Calculated properties

1. In6ReO12 in #148: r²SCAN with the gap of HSE06, with independent particles film's extinction coefficient k at 193 nm 0.59, film's refractive index n at 193 nm 1.88
2. ordered CaZr0.5Ti0.5SiO5 in #2: HSE06 calculated band gap 5.02 eV